First-principles data

compound; space group; system; theory; volume [Å³ per atom]
monoclinic Ca₆S₅Se; C2/m; -2% uniaxial strain along [100]; MACE-MPA-0 (machine-learned potential); 23.7